Simulation summary

Formula & Case & Method & Remark & Result \\
\hline
clean Mo(110) & MoCl5 adsorbed on a full inhibitor layer of trimethoxy(phenyl)silane (bound by SiPh(OMe)3 → SiC9H13O3* + ½ H2; 1.3 per nm²), lateral cell area 1.54 nm², under 10 Pa of gas & transition-state theory on optB88-vdW//r2SCAN+rVV10 & not checked against measurements; with estimated vibrations & log10 of the equilibrium fractional coverage by the intact molecule at 400 °C, ignoring reactions 0.0 \\
bare Ru(0001) & reaction Ta(NMe2)5 → Ta(NMe2)4* + NMe2* (dissociative adsorption), 1.01 nm² cell & rev-vdW-DF2//r2SCAN+rVV10 & not checked against measurements & adsorption energy of the reactant before it reacts (negative values mean binding) -1.64 eV; E$_{rxn}$ at the most stable site found (product vs. separated reactants) -2.97 eV \\
isolated system of one neutral beryllium atom and one neutral sulfur atom & lowest electronic state found, head-on collision, vs. center-of-mass energy & scalar-relativistic MP2 & not checked against measurements & distance of closest approach at 1 eV 1.322 Å; distance of closest approach at 3 eV 1.264 Å; distance of closest approach at 10 eV 1.131 Å; distance of closest approach at 30 eV 0.923 Å; distance of closest approach at 100 eV 0.633 Å; distance of closest approach at 300 eV 0.4327 Å \\
1L-MoS$_2$ on polar 1L-CuGaP$_2$Se$_6$ & 2×2 on 1×1 supercell, polar layer strained to match, on reversing its polarization from pointing away from MoS$_2$ to pointing toward it & rev-vdW-DF2 with spin-orbit coupling & not checked against measurements & shift in VB offset, MoS$_2$ VB top minus polar-layer VB top -0.222 eV; Δ[E$_{CBM}$(MoS$_2$) − E$_{CBM}$(polar layer)] -0.296 eV; change in the interlayer electrostatic potential offset (mean over MoS$_2$ atoms minus mean over polar-layer atoms) 0.242 V \\
an antiparallel bilayer of PtSe2 on ZrS2 midway between AbC AcB and AbC BaC stacking & sites lettered from the bottom, anions in capitals, strained to a common lattice & HSE06-D3(BJ) on r2SCAN+rVV10 geometries & not checked against measurements; sensitive to the layer spacing, which this method didn't relax & total energy relative to the AbC AcB stacking 32.42 meV per unit cell \\
underdense amorphous InGaZnO$_4$ of density 5.53 g/cm³ & O atom (bonded to 2 Ga and 1 Zn; 2.57 Å from the defect) at interstitial H (charge -1; as H on metal; nearest metals Zn at 1.7 Å, Ga at 1.8 Å, Zn at 2.2 Å, Ga at 2.9 Å and Ga at 3.1 Å) & LAK on r2SCAN geometries & such values missed their lab check; a learned potential made the glass; usually not the lowest form at this charge & NQCC C_Q for ¹⁷O 4.06 MHz \\
Ti(0001) with 0.8 Br per nm² on its terrace & etch step *TiBr2 + *Br → TiBr3(g) (the Ti is an adatom, and takes Br from the terrace), 1.19 nm² cell & r2SCAN+rVV10 & not checked against measurements; other bonds change too; r2SCAN+rVV10's magnetism here may be an artefact & activation barrier 0.21 eV; barrier for the reverse step, starting from the adsorbed products 0.06 eV \\
the aqueous reaction CH3C(O)OOH + SiH(OH)(CH3)(SiH3) → CH3COOH + Si(OH)2(CH3)(SiH3) & undissociated molecules at 1 mol/L in pure water, no explicit solvent & r2SCAN-D4/SMD//B3LYP-D4 & checked against only a few measurements & free-energy change ΔG from reactants to products at 25 °C -432.1 kJ mol⁻¹ \\